{"formula": "AgGaGeSe4", "sg": "I-4, #82", "xc": "r²SCAN, of the electrons alone, at long wavelengths", "optical index n": 2.756, "n_max − n_min": 0.065}
{"formula": "BeSnF4", "sg": "P21, #4", "xc": "r²SCAN, of the electrons alone, at long wavelengths", "optical index n": 1.586, "n_max − n_min": 0.051}
{"formula": "NaC4N3", "sg": "P-1", "xc": "r²SCAN, of the electrons alone, at long wavelengths", "optical index n": 1.548, "n_max − n_min": 0.260}
{"formula": "vanadium pentoxide", "sg": "C2, #5", "xc": "r²SCAN, of the electrons alone, at long wavelengths", "optical index n": 2.377, "n_max − n_min": 0.451, "expt.": "V2O5 (Pmmn): refractive index = 2.42"}
{"formula": "SrPb(TeO3)2", "sg": "Pm", "xc": "r²SCAN, of the electrons alone, at long wavelengths", "optical index n": 2.111, "n_max − n_min": 0.228}
{"formula": "CsHfF5", "sg": "Cmm2, #35", "xc": "r²SCAN, of the electrons alone, at long wavelengths", "optical index n": 1.517, "n_max − n_min": 0.045}
{"formula": "SrAs2O6", "sg": "P-31m, #162", "xc": "r²SCAN, of the electrons alone, at long wavelengths", "optical index n": 1.808, "n_max − n_min": 0.156}
{"formula": "CsAsF4", "sg": "P21", "xc": "r²SCAN, of the electrons alone, at long wavelengths", "optical index n": 1.468, "n_max − n_min": 0.062}